Crystal  System  Theory  Remark  Result
the reaction MoHCp(CO)* → MoCp(CO)* + H* on Mo(110)  -  harmonic transition-state theory on optB88-vdW//rev-vdW-DF2  the same calculation in rev-vdW-DF2 missed its lab check on barriers; close to its periodic image, so may depend on the cell's size  common logarithm of the rate constant of the back reaction in s⁻¹ per site, at 300 °C and unit coverages 11.9
the reaction NH3* + F* → NH2* + HF* on W(110)  -  harmonic transition-state theory on optB88-vdW//rev-vdW-DF2  the same calculation in rev-vdW-DF2 missed its lab check on barriers  common logarithm of the rate constant of the back reaction in s⁻¹ per site, at 300 °C and unit coverages 9.3
the reaction cyclo[CH(Si)CHCHCHCH]* → (Cp)* + Si* on Si-terminated tetragonal MoSi2(112)  -  harmonic transition-state theory on RPBE//rev-vdW-DF2  the surface itself rearranges  common logarithm of the rate constant of the back reaction in s⁻¹ per site, at 300 °C and unit coverages 11.2
the reaction CH3CHO* → CH3CO* + H* on Al/Co-terminated CoAl(110)  -  harmonic transition-state theory on rev-vdW-DF2  this method missed its lab check on barriers  common logarithm of the rate constant of the back reaction in s⁻¹ per site, at 300 °C and unit coverages 6.7; log10 of the reactive sticking coefficient at 300 °C 0.0
reaction Ru(EtCp)(dmpd)* → Ru(CH3C(CH)CHC(CH2)CH3)(EtCp)* + H* on Ru(0001)  dmpd: 2,4-dimethylpentadienyl  harmonic transition-state theory on r2SCAN+rVV10//rev-vdW-DF2  the same calculation in rev-vdW-DF2 missed its lab check on barriers  common logarithm of the rate constant of the back reaction in s⁻¹ per site, at 300 °C and unit coverages -16.5; log10 of the reactive sticking coefficient at 300 °C 0.0
decomposition of surface-bound P2 to 2 surface-bound phosphorus atoms on the Ir(211) facet  -  harmonic transition-state theory on r2SCAN+rVV10//rev-vdW-DF2  the same calculation in rev-vdW-DF2 missed its lab check on barriers  common logarithm of the rate constant of the back reaction in s⁻¹ per site, at 300 °C and unit coverages -2.3
the reaction SiCl3CH3* → SiCl2CH3* + Cl* on Ru/Si-terminated CsCl-type RuSi(110)  -  harmonic transition-state theory on RPBE//rev-vdW-DF2  DFT didn't follow the whole path  common logarithm of the rate constant of the back reaction in s⁻¹ per site, at 300 °C and unit coverages -0.5; log10 of the reactive sticking coefficient at 300 °C -17.3
decomposition of adsorbed SiI3OC(CH3)(CHC(CH3)(O)) to adsorbed acetylacetonate and adsorbed SiI3 on the silicon-terminated (011) surface of IrSi (indexed with b < a < c)  acac: acetylacetonate  harmonic transition-state theory on RPBE//rev-vdW-DF2  only an estimate, as no saddle converged; further bonds break past the saddle  common logarithm of the rate constant of the back reaction in s⁻¹ per site, at 300 °C and unit coverages -2.5; log10 of the reactive sticking coefficient at 300 °C -12.8